DFT-r2SCAN run on NiAs-type PtPb(10-10) surface (remark: on (10−10), nearest to Pb and Pt) finished: r2SCAN activation energy for dissociation of adsorbed H2S = 0.24 eV, r2SCAN saddle-point energy for H2S dissociation = -0.02 eV, final-state energy for H2S dissociation onto adjacent sites (r2SCAN) = -0.67 eV
DFT-r2SCAN run on Co28Ni(100) surface in I-43m (remark: on (100), nearest to Co) finished: r2SCAN activation energy for dissociation of adsorbed H2S = 0.18 eV, r2SCAN saddle-point energy for H2S dissociation = -0.64 eV